Within r²SCAN, Hf2Ga (I4/mcm) is found to have a density of states within about 0.4 eV of the Fermi level of 0.906 states/eV per atom.

Within HSE, TiCu5 (Cmmm) is found to have a density of states within about 0.4 eV of the Fermi level of 0.481 states/eV per atom.

Within PBEsol+SOC, TiNbCo4 (Pmma) (superlattice period 2 + 2) is found to have a density of states within about 0.4 eV of the Fermi level of 1.562 states/eV per atom, a largest spin moment on one atom of 0.588 μB and a largest orbital moment on one atom, in size of 0.040 μB.

tetragonal GeAs was studied in LDA, where its density of states within about 0.4 eV of the Fermi level equals 0.270 states/eV per atom.

Within BEEF-vdW, L12 ZrIr3 (Pm-3m) is found to have a density of states within about 0.4 eV of the Fermi level of 0.753 states/eV per atom.

Within GGA-PBEsol, CoAgPtNiAl4 (Pmmm) (1 + 1 superlattice) is found to have a density of states within about 0.4 eV of the Fermi level of 0.437 states/eV per atom, a spin polarisation near the Fermi level of -6.23 %, a largest spin moment on one atom of 0.348 μB, a shear modulus (Hill average) of 54.52 GPa, a Young's modulus (Hill average) of 147.4 GPa and a Poisson's ratio (Hill average) of 0.351.

C54 TiGe2 (Fddd) was studied in mBEEF, where its density of states within about 0.4 eV of the Fermi level equals 0.366 states/eV per atom.

ScTaN2 (R3m) was studied in TPSS, where its density of states within about 0.4 eV of the Fermi level equals 0.093 states/eV per atom.